## ZrSnS<sub>4</sub>, atomically thin sheet, uniaxial ΔL/L<sub>0</sub> = +1.6% along the in-plane direction orthogonal to a shortest lattice vector
HSE06@PBE results
valence band maximum below the vacuum level: 7.18 eV

## RbAsF6 (R-3)
PBE results
bulk modulus B<sub>0</sub>: 9 GPa

## GaTe, sheet
r2SCAN results
mean nearest-neighbor separation: 2.552 Å
thickness d from the bottommost to the topmost atom: 4.948 Å
lattice parameter a: 4.080 Å
average Te-site bond length (3 nearest neighbors): 2.670 Å

## C (carbon) (Fd-3m), -2% axial strain in the [001] direction
MACE-MPA-0 (machine-learned potential) results
frequency of the lowest Γ-point optical mode (negative values denote imaginary frequencies): 1169 cm-1

## Pd<sub>6</sub>AlBBi (P-6), -3.6% axial strain in the [0001] direction
r2SCAN results
cell volume per atom: 14.9 Å^3/atom

## WMoO<sub>6</sub> (P2<sub>1</sub>), applied [100]–[010] shear of +1.12%
HSE06@PBE results
calculated energy band gap: 2.92 eV

## Ta2Cr3NbC6 (Pmmm), +1.5% uniaxial strain along [010], other dimensions held
LDA results
N(E) within ~0.4 eV of E<sub>F</sub>: 0.688 states/eV per atom
DOS spin polarization near E<sub>F</sub>: 35.33 %
largest single-site spin moment (m<sub>max</sub>): 1.654 μ_B

## Ag (silver) (C2/m), +2.4% (001) biaxial strain, out-of-plane dimension fixed
rVV10 results
N(E) within ~0.2 eV of E<sub>F</sub>: 0.287 states/eV per atom
average electron speed at the Fermi level: 13.69 10⁵ m/s
energy difference ΔE with respect to the unstrained lattice: 11.54 meV/atom
mean in-plane stress (negative in compression): 3.984 GPa

## perovskite rubidium manganese fluoride
r2SCAN0 results
magnetization M: 0.00 μ_B/atom

## B<sub>2</sub>AlP<sub>3</sub> (P3m1)
SCAN results
remark: doubtful: it includes the strain energy of another functional's geometry
ΔH<sub>f</sub>: -0.31 eV atom⁻¹

## Cr<sub>4</sub>Ta<sub>4</sub>Si<sub>7</sub> (I4/mmm)
PBE results
lattice parameter a: 12.98 Å
c: 4.909 Å

## CoNiSnO<sub>4</sub> (Imma)
PBE+U results
cell volume per atom: 11.8 Å^3/atom